PBEsol on r2SCAN geometries gives Mo-for-Ta substitution in amorphous Cu50Ta50 (site average) (remark: not checked against measurements; a learned potential made the glass; some hops don't start from their lowest state; only 2 sites gave a value; sites were chosen for an easy hop of the host's atom) a binding energy to a neighbouring Ta vacancy (positive if they attract) of -0.37 eV and a barrier to hop into a neighbouring Ta vacancy of 0.62 eV.
ωB97M-V//ωB97X-D3(BJ) predicts that the gas-phase dissociation In(C5Me5)Me⁺ → In(C5Me5)⁺ + CH3 (remark: not checked against measurements) has a dissociation energy at 0 K of 1.84 eV.
r2SCAN+rVV10//rev-vdW-DF2 gives the elementary step CNH* → NH* + C* on NiSi(111) with mixed Ni/Si termination (remark: the same calculation in rev-vdW-DF2 missed its lab check) an activation barrier from the adsorbed reactant of 1.42 eV.
DFT-HSE06 gives a Ge substitutional on P (GeP) in c-BP (charge state -1) an on-site force constant of Ge (in any direction) of 21.3 eV/Å².
PBEsol ΔSCF on r2SCAN+rVV10 geometries gives an N atom (in H2HfI2N; bonded to 2 H and Hf; accepting an H bond from O) of the adsorbed product of the step O-HfI3* + NH3 → O-HfI2(NH2)* + HI (earlier: HfI4 binds at O-H and loses I as HI) on low-cristobalite SiO2 (101) facet terminated by single silanols at 4.9/nm² (adsorbed at a surface density of 0.61 × 10¹⁴ per cm²) (remark: its lab check passed, but had no case like this; the product may have lower forms) a core-level N 1s binding energy (from the vacuum level of the adsorbate-free surface, calibrated to one measured line) of 403.88 eV.
DFT-r2SCAN predicts that a Ga atom (neighbours O at 1.85, 1.88, 1.91 and 1.97 Å; nearest metal Ga at 3.08 Å; 3.93 Å from the defect) at an O vacancy (charge +1; the missing O was bonded to 3 Ga; nearest metals Ga at 1.6 Å, Ga at 1.8 Å, Ga at 1.9 Å, Ga at 3.3 Å and Zn at 3.5 Å) in amorphous gallium zinc oxide with an atomic Ga:Zn ratio of 2:1 (remark: not checked against measurements; a learned potential made the glass; it may ionize in a larger cell; this method's Ga and In couplings were 30 to 70% too small in two measured radicals; the isotropic part lacks core polarization; this form is never the stable one in HSE06) has an isotropic ⁶⁹Ga hyperfine coupling of 240 MHz, a principal ⁶⁹Ga hyperfine value (smallest in size) of 236 MHz, a principal ⁶⁹Ga hyperfine value (middle in size) of 237 MHz and a principal ⁶⁹Ga hyperfine value (largest in size) of 248 MHz.
rev-vdW-DF2 predicts that the W_Nb defect 0.7 Å beneath the Si-terminated (10-12) surface of NbSi2 has a height of W above the clean surface's top atoms of -0.88 Å, a displacement of W from the lattice site of 0.13 Å, a distance from W to the nearest Si of 2.50 Å, a Bader charge of W of 0.12 e and a largest displacement of a host atom of 0.10 Å.
ωB97X-D3(BJ) predicts that gaseous TaClBr4⁻ (doublet, anion of: tetrabromochlorotantalum) has a Ta-Cl distance of 2.309 Å, a shortest Ta-Br distance (center to ligand) of 2.476 Å, a longest Ta-Br distance (center to ligand) of 2.547 Å, a smallest Br-Ta-Br angle of 90 degrees, a largest Br-Ta-Br angle of 179 degrees and a smallest Br-Ta-Cl angle of 91 degrees.
ωB97M-V//ωB97X-D3(BJ) predicts that the gas-phase ion-pair formation e⁻ + AlCl2(OSiMe3) → AlCl(OSiMe3)⁺ (rearranged) + Cl⁻ + e⁻ (remark: not checked against measurements) has a thermochemical threshold energy at 0 K of 8.15 eV.
RPBE//rev-vdW-DF2 predicts that the reaction HCl* → Cl* + H* on Rh(111) precovered with 4.0 Cl per nm² (1.01 nm² cell) (remark: the saddle is mainly another motion than the bond's breaking; the clean surface's value is doubtful) has an energy of the transition state less that on the clean surface, both relative to the gas of 0.18 eV.
DFT-r2SCAN gives the recoil ejection of SiF from the surface of F-terminated Si(100)-(2×1) (one F per dimer atom) (kick 25° from the outward normal at a random open azimuth to the group SiF as a whole, which has 3 Si-Si bonds to the surface and whose Si lies 1.51 Å below the highest atom, 1.18 nm² cell at 0 K) (remark: this method missed its lab check on differences between elements' cohesive energies) a frozen-atom removal energy (to take neutral SiF far away with every atom frozen) of 6.23 eV.
r2SCAN+rVV10 gives the reaction [C4H9S]* + TaCl5 → Cl* + [C4H9S]TaCl4 at a full inhibitor layer of butanethiol (bound by BuSH → C4H9S* + ½ H2; 6.1 per nm²), less one molecule per cell, on clean Cu(111) (in-plane cell area 1.48 nm²) (remark: not checked against measurements) a reaction energy (from the separated reactants to the separated products) of 0.27 eV.
r2SCAN + T-matrix and Boltzmann transport gives an O substitutional on P (OP) in InP (defects of charge +1, ignoring scattering from mobile carriers) (remark: this method missed its lab check on dopants that give free carriers; the defect's scattering is probably a little low; the change in the bonds probably reaches beyond the atoms calculated) a threshold defect concentration (lowering the lattice thermal conductivity at 300 K by 10%) of 1.5e+19 cm⁻³ and a threshold defect concentration (lowering the lattice thermal conductivity at 300 K by 50%) of 2.3e+20 cm⁻³.
DFT-r2SCAN gives Ga on Zn's site next to a vacancy of O in InGaZnO4 [P2/m] (with its cations ordered, on the O site with 3 In + 1 Zn neighbours at a mean 2.12 Å, net spin 0 μB at charge +3 and 1 μB at charge +2) (remark: one charge is never the lowest (negative U); the pair isn't bound at some charges) a mass-weighted displacement ΔQ between the charge states (+3/+2) of 3.42 amu^½ Å and a largest displacement of an atom between the charge states (+3/+2) of 0.17 Å.
PBE0-D3(BJ)//ωB97X-D3(BJ) gives the gas-phase dissociative ionization e⁻ + GaMe(NEt2) → Ga(NEt2)⁺ + CH3 + 2 e⁻ (remark: not checked against measurements) a thermochemical threshold energy at 0 K of 8.22 eV.
ωB97M-V//ωB97X-D3(BJ) predicts that gaseous LiCp (name: (cyclopentadienyl)lithium) (remark: not checked against measurements) has a vertical ionization energy of 8.06 eV and an adiabatic ionization energy of 7.59 eV.